Simulation summary

According to transition-state theory with Eckart tunneling on PW6B95-D3(BJ)//ωB97X-D3(BJ), the gas-phase protolysis TaCp(CO)4 + CH3OH → Ta(CH3O)(CO)4 + CpH (remark: the same calculation in ωB97M-V missed its lab check on rates) has a log₁₀[k∞(100 °C)/(cm³ molec⁻¹ s⁻¹)] of -31.8, a log₁₀[k∞(200 °C)/(cm³ molec⁻¹ s⁻¹)] of -28.2, a log₁₀[k∞(300 °C)/(cm³ molec⁻¹ s⁻¹)] of -25.8 and a log₁₀[k∞(400 °C)/(cm³ molec⁻¹ s⁻¹)] of -24.1.
According to r2SCAN+rVV10, the etch step *Al + *OH + HCl(g) → *Al-Cl + H2O(g) (HCl turning OH into H2O; once the site has reacted with 1 HCl) on amorphous Al2O3 with no adsorbates or capping groups (at a site with one Al that starts bonded to O at 1.78, O at 1.79, O at 1.86, O at 1.89 and O at 1.90 Å, 1.11 nm² cell) (remark: one patch of a glass that a learned potential made) has a Al-Cl distance at the transition state (a bond that the reaction forms) of 2.45 Å, a O-H distance at the transition state (a bond that the reaction forms) of 1.24 Å, a scissile Cl–H bond length in the transition structure of 1.53 Å, an O-Al bond length at the saddle point, shorter of two broken bonds of 1.84 Å, an O···Al distance in the TS, longer of the two bonds that break of 2.26 Å and a lower limit for the imaginary reaction-coordinate frequency of the activated complex of 309 cm⁻¹.
According to r²SCAN, an O atom (bonded to 1 In and 2 Ga; 3.68 Å from the defect) at interstitial H (charge -1; as H on metal; nearest metals Ga at 1.6 Å, Ga at 1.7 Å, Ga at 2.7 Å, Ga at 3.1 Å and Ga at 3.1 Å) in amorphous indium gallium oxide with an atomic In:Ga ratio of 1:5 (remark: such values missed their lab check; a learned potential made the glass; usually not the lowest form at this charge) has a nuclear quadrupole coupling constant C_Q of ¹⁷O of 5.53 MHz and a quadrupolar asymmetry of 0.76.
According to PBE0-D3(BJ)/SMD//B3LYP-D4, the Si–N bond-breaking reaction between HF and Si(OH)3-NHSiH3 (silicon nitride in the cluster approximation) under aqueous conditions (with 2 extra explicit water molecules and 1 M etchant, via an associative route) (remark: this method missed its lab check; ωB97M-V's Si-N barriers are far below those from measured etch rates) has a maximum Gibbs energy rise from the reactants or any minimum to a later transition state at 25 °C of 56.6 kJ/mol and a log10 of the reaction rate per bond in 1/s from the Eyring equation at 25 °C with 1 M etchant of 2.9.
At the r2SCAN+rVV10 level, a C atom (bonded to 2 F, and to N and Al of the surface) of intact adsorbed CF2 on pristine AlN(10-10) (adsorbed at a surface density of 1.08 × 10¹⁴ per cm²) (remark: at best metastable, as a reacted form is lower) shows a bond distance R(C–F) of 1.39 Å, a C(adsorbate)-N(surface) bond distance of 1.50 Å, a C(adsorbate)-Al(surface) bond distance of 2.14 Å and a Δz above the uppermost heavy atom of the adsorbate-free surface of 1.2 Å.
At the HSE level, a Ge dangling bond with two Ge and one Si back-bond near the SiO2/Si0.25Ge0.75(001) interface, the Si0.25Ge0.75 relaxed (0.5 Å into the Si0.25Ge0.75 from interface 2, total charge 0, reaction: Ge-H → H in one of that atom's back bonds) (remark: one path at one site in one model; the products have a lower arrangement; this method missed its lab check) shows an ETS − EFS of 0.11 eV and a reaction energy of 1.35 eV.
At the r²SCAN level, an O atom (bonded to 2 In and 2 Zn; 2.74 Å from the defect) at an O vacancy holding one H (charge +1; as H on metal; the missing O was bonded to 3 In and 1 Zn; nearest metals Zn at 2.0 Å, In at 2.3 Å, In at 2.4 Å, In at 2.8 Å and In at 2.8 Å) in amorphous In-Ga-Zn oxide (In:Ga:Zn = 5:1:6) (remark: such values missed their lab check; a learned potential made the glass) shows a nuclear quadrupole coupling constant C_Q of ¹⁷O of 2.32 MHz and a quadrupolar asymmetry of 0.42.
According to r2SCAN+rVV10 on rev-vdW-DF2 geometries, an ordered monolayer of the alcohol C4H10O (R-OH → RO* + ½ H2, R = butyl) on bare Ni(111) (3.85 molecules per nm², 1 per cell) (remark: not checked against measurements) has a ΔE_rxn per molecule (vs uncoated surface + gas, negative if favourable) of -1.18 eV and a work function Φ of the uncoated substrate of 5.01 eV.